We ran harmonic transition-state theory on RPBE//rev-vdW-DF2 on the dissociation of adsorbed Ir(CH2CHCH2)3 into adsorbed Ir(CH2CHCH2)2(CH2CHCH) and H on NH-precovered Ir(111) (3.7 NH per nm²) (in-plane cell area 1.61 nm²) (remark: counts from the reactant's rearranged layer; the top may be too high, as its layer is in a higher form than the reactant's; the search may have missed a lower arrangement of the layer; the barrier may be far too high, as the top wasn't joined to the reactant; the barrier may be too low, as DFT didn't follow the whole path; any barrier to entering the layer is left out; no saddle, as the path falls straight to the products; may be too fast, as any rise to the separated fragments isn't counted) and found that its log10(reaction probability per collision from the gas) at 300 °C, site blocking by the layer ignored is -25.0.

We ran r²SCAN+rVV10 on rescaled rev-vdW-DF2 geometries on outward hopping of O at the Si termination of ZrSi2(021) (axes c < a < b, the most weakly bound atom of an adsorbed layer of 4.9 O atoms/nm² (3 per cell), with the others left on the surface, from its most stable site up to 2.58 Å deep to that on the surface) (remark: not checked against measurements) and found that its overall energy barrier without zero-point correction is 0.84 eV.

We ran ωB97M-V/SMD//B3LYP-D4 on the second transition state in the aqueous cleavage of the Si-O bond of SiF3-OSi(OH)3 (a cluster model of SiO2) by HF2⁻ (4 further explicit waters, etchant at 1 mol/L, associative path; at this point: Si-F forms and H transfer) and found that its Si-O Wiberg bond order (bond to the leaving group) is 0.64, its central Si atomic charge (IAO) is 2.02 e, its intrinsic atomic orbital (IAO) charge of the departing oxygen is -1.04 e and its Wiberg bond order (WBO) of the forming silicon–fluorine bond is 0.10.

When the nitrogen–fluorine complex (NO–FO) in o-HfO2 [Pca2_1] (defect charge +1, S = 1/2, O positions (3 × Hf, d_avg = 2.10 Å) and (3 × Hf, d_avg = 2.10 Å), ~C1 point symmetry) is calculated with DFT-HSE06 (remark: the electron may be partly the host's own), the total spin population on the F atoms is 0.00 electrons, the total spin population on the Hf atoms is -0.01 electrons, the total spin population on the N atoms is 0.84 electrons and the total spin population on the O atoms is 0.17 electrons.

When the decomposition of MoOBr* into MoO* and Br* over the Mo/Si-terminated (110) facet of MoSi2 in its tetragonal phase is calculated with harmonic transition-state theory on optB88-vdW//rev-vdW-DF2 (remark: the same calculation in rev-vdW-DF2 missed its lab check on barriers), the log10 k_fwd (s⁻¹) at 200 °C is -6.2, the log10 k_fwd (s⁻¹) at 300 °C is -2.9, the log10 k_fwd (s⁻¹) at 400 °C is -0.6 and the log10 of the site-normalized backward rate constant in s⁻¹ at unit coverages, 300 °C is 7.2.

When perovskite-phase SrZrO3 with Al occupying 1 of the Zr sites and F occupying 1 of the O sites in 8 formula units (lowest-energy configuration found, zero stress, space group P1, pseudocubic axes a ≤ b ≤ c, single-domain response at 0 K and constant strain) is calculated with DFT-PBEsol (remark: the same calculation in r2SCAN+rVV10 missed its lab check; the cell is polar, so this may be a frozen ferroelectric's response), the smallest principal value of the zero-frequency dielectric tensor is 28.6, the intermediate principal value of the static permittivity tensor is 31.5 and the largest principal static dielectric constant is 45.6.

We ran LC-ωPBE-D3(BJ)/SMD//B3LYP-D4 on the aqueous cleavage of the Ge-Ge bond of Ge(GeH3)3-GeH3 (a cluster model of germanium) by HF2⁻ with NH4⁺ (3 further explicit waters, etchant at 1 mol/L, its parts already together, direct path with no adduct) (remark: this method missed its lab check; ωB97M-V's barriers for Ge and SiGe are far above those from measured etch rates) and found that its overall free-energy barrier ΔG‡ (25 °C, largest climb from the reactants or any earlier minimum) is 184.7 kJ/mol and its decadic logarithm of the Eyring–Polanyi rate per bond in s⁻¹ at 25 °C with the pre-formed etchant complex at 1 mol dm⁻³ is -19.6.

When the chlorine–arsenic complex (ClC–AsSi) in 4H-SiC [P6_3mc] (lowest-energy configuration for each charge state) is calculated with DD-r²SCAN (remark: not checked against measurements), the lowest eigenvalue of the elastic dipole tensor in charge state +2, with the Fermi level at the VBM (positive for lattice expansion) is 15.0 eV, the intermediate principal value of the elastic dipole tensor (positive = expansive) for charge state +2, Fermi level at the VBM is 23.3 eV and the maximum eigenvalue of the elastic dipole tensor Pij for q = +2 and EF = E_VBM (positive = expansive) is 26.9 eV.

We ran LAK on r²SCAN geometries on GaAlAs2 (P-4m2) containing 1.4×10²¹ C atoms/cm³ in place of 6.25% of the As atoms (periodically doped ordered alloy, neutral impurities, r2SCAN cell parameters from before doping, excluding SOC) (remark: not checked against measurements) and found that its number of mobile holes per impurity atom is 1.

When the boron–arsenic complex (BGa–AsGa) in zinc-blende GaAs (charge +1, Cs symmetry, local vibrational mode: the 2nd highest of 3) is calculated with HSE06 at r²SCAN's lattice, the harmonic vibrational frequency (64-site supercell, single k-point) is 510 cm⁻¹.

When Ge on Si's site next to interstitial Li in α-quartz SiO2 [P3221] (charge 0, spin 1/2, about C1 symmetry, nucleus: O with 1 Si at 1.61 Å, 1 Li at 1.87 Å and 1 Ge at 1.88 Å, 1.88 Å from the atom with the most spin) is calculated with DFT-HSE06 (remark: this charge is never the stable one), the smallest-magnitude principal value of the ¹⁷O hyperfine tensor is -23.1 MHz, the ¹⁷O principal hyperfine coupling constant (middle by magnitude) is -23.4 MHz, the largest-magnitude principal value of the ¹⁷O hyperfine tensor is -29.3 MHz and the core-polarization contribution to the ¹⁷O isotropic hyperfine coupling constant is 0.72 MHz.

We ran r²SCAN+rVV10 on an isolated Ru atom adsorbed on graphene at +1.5% biaxial strain and found that its distance to the closest C atom at the energetically most favorable site is 2.24 Å, its vertical adatom height in the most favourable adsorption site, referenced to the clean surface's outermost atom is 1.70 Å, its Bader charge q in the most favorable site is 0.48 e and its unsigned Hirshfeld spin moment of the adatom in its ground-state adsorption site is 1.72 μ_B.